DFT results

We ran r2SCAN shifted to the HSE06 gap on monoclinic palladium(II) diphosphate (#12) and found that its zero-frequency electronic refractive index is 1.93, its electronic contribution to the dielectric constant is 3.73, its real part of the complex refractive index at 589 nm is 2.01, its long-wavelength birefringence is 0.351, its birefringence at 589 nm is 0.423 and its Abbe no. is 13.
We ran r2SCAN shifted to the HSE06 gap on monoclinic dirubidium trimolybdate (#15) and found that its zero-frequency electronic refractive index is 1.90, its electronic contribution to the dielectric constant is 3.61, its real part of the complex refractive index at 589 nm is 1.95, its long-wavelength birefringence is 0.051, its birefringence at 589 nm is 0.054 and its Abbe no. is 26.
We ran r2SCAN shifted to the HSE06 gap on cubic Am1 O6 Ra2 Sn1 (#225) and found that its zero-frequency electronic refractive index is 2.15, its electronic contribution to the dielectric constant is 4.62, its real part of the complex refractive index at 589 nm is 2.33, its photon energy hν at the 1 per micron onset of direct absorption is 2.61 eV, its calculated optical absorption onset relative to E$_{g}$ is 0.35 eV and its photon energy hν at the 10 per micron onset of direct absorption is 2.64 eV.
When monoclinic C$_{16}$H$_{16}$Br$_{2}$O$_{4}$S$_{2}$ (#15) is calculated with r2SCAN+rVV10 shifted to the HSE06 gap, the zero-frequency electronic refractive index is 1.78, the electronic contribution to the dielectric constant is 3.16, the real part of the complex refractive index at 589 nm is 1.82, the long-wavelength birefringence is 0.198, the birefringence at 589 nm is 0.226 and the Abbe no. is 29.
When MgFe2O4 (C2/m) is calculated with r2SCAN+U shifted to the HSE06 gap, the zero-frequency electronic refractive index is 2.09, the electronic contribution to the dielectric constant is 4.36, the real part of the complex refractive index at 589 nm is 2.17, the long-wavelength birefringence is 0.250, the birefringence at 589 nm is 0.300 and the Abbe no. is 16. Measurements on MgFe2O4 (magnesioferrite, Fd-3m) find a refractive index of 2.43 (at 671 nm, natural mineral, lithium light).
We ran r2SCAN+U+rVV10 shifted to the HSE06 gap on Cs2CaMnI6 (P-3m1) and found that its zero-frequency electronic refractive index is 1.94, its electronic contribution to the dielectric constant is 3.74, its real part of the complex refractive index at 589 nm is 2.00, its long-wavelength birefringence is 0.001, its birefringence at 589 nm is 0.001 and its Abbe no. is 22.
We ran r2SCAN+rVV10 shifted to the HSE06 gap on monoclinic Ce1 K3 La2 Se6 (#12) and found that its zero-frequency electronic refractive index is 2.06, its electronic contribution to the dielectric constant is 4.23, its real part of the complex refractive index at 589 nm is 2.12, its long-wavelength birefringence is 0.101, its birefringence at 589 nm is 0.117 and its Abbe no. is 24.
When triclinic C$_{18}$H$_{26}$N$_{2}$O$_{20}$Yb$_{2}$ (#2) is calculated with r2SCAN+rVV10 shifted to the HSE06 gap, the zero-frequency electronic refractive index is 1.57, the electronic contribution to the dielectric constant is 2.46, the real part of the complex refractive index at 589 nm is 1.58, the long-wavelength birefringence is 0.168, the birefringence at 589 nm is 0.177 and the Abbe no. is 61.
We ran r2SCAN shifted to the HSE06 gap on monoclinic Bi1 Mg1 O5 P1 (#14) and found that its zero-frequency electronic refractive index is 1.87, its electronic contribution to the dielectric constant is 3.50, its real part of the complex refractive index at 589 nm is 1.90, its long-wavelength birefringence is 0.049, its birefringence at 589 nm is 0.052 and its Abbe no. is 37.
When trigonal Ba1 Fe2 O8 P2 (#152) is calculated with r2SCAN+U shifted to the HSE06 gap, the zero-frequency electronic refractive index is 1.64, the electronic contribution to the dielectric constant is 2.69, the real part of the complex refractive index at 589 nm is 1.66, the long-wavelength birefringence is 0.010, the birefringence at 589 nm is 0.011 and the Abbe no. is 50.
We ran r2SCAN shifted to the HSE06 gap on rhombohedral Al1 H6 Pr1 (#166) and found that its zero-frequency electronic refractive index is 2.33, its electronic contribution to the dielectric constant is 5.44, its real part of the complex refractive index at 589 nm is 2.46, its long-wavelength birefringence is 0.032, its birefringence at 589 nm is 0.029 and its Abbe no. is 14.
When TlUCl5 (C2/c) is calculated with r2SCAN+U shifted to the HSE06 gap, the zero-frequency electronic refractive index is 1.77, the electronic contribution to the dielectric constant is 3.14, the real part of the complex refractive index at 589 nm is 1.81, the long-wavelength birefringence is 0.073, the birefringence at 589 nm is 0.082 and the Abbe no. is 29.
We ran r2SCAN shifted to the HSE06 gap + SOC on rhombohedral F6 Ir1 Y1 (#148) and found that its zero-frequency electronic refractive index is 1.56, its electronic contribution to the dielectric constant is 2.44, its real part of the complex refractive index at 589 nm is 1.58, its long-wavelength birefringence is 0.019, its birefringence at 589 nm is 0.020 and its Abbe no. is 64.
When monoclinic Pt1 Se4 Ti1 (#10) is calculated with r2SCAN+rVV10 shifted to the HSE06 gap, the zero-frequency electronic refractive index is 4.56, the electronic contribution to the dielectric constant is 20.7, the real part of the complex refractive index at 589 nm is 3.56, the long-wavelength birefringence is 1.451, the birefringence at 589 nm is 0.878 and the photon energy hν at the 1 per micron onset of direct absorption is 0.77 eV.
When orthorhombic Hf1 K2 S2 Se1 (#63) is calculated with r2SCAN+rVV10 shifted to the HSE06 gap, the zero-frequency electronic refractive index is 2.14, the electronic contribution to the dielectric constant is 4.58, the real part of the complex refractive index at 589 nm is 2.28, the long-wavelength birefringence is 0.143, the birefringence at 589 nm is 0.248 and the photon energy hν at the 1 per micron onset of direct absorption is 2.60 eV.
We ran r2SCAN+U shifted to the HSE06 gap on monoclinic Cl1 Li1 Mo1 O4 V1 (#11) and found that its zero-frequency electronic refractive index is 2.19, its electronic contribution to the dielectric constant is 4.81, its real part of the complex refractive index at 589 nm is 2.92, its long-wavelength birefringence is 0.319, its birefringence at 589 nm is 1.313 and its photon energy hν at the 1 per micron onset of direct absorption is 1.99 eV.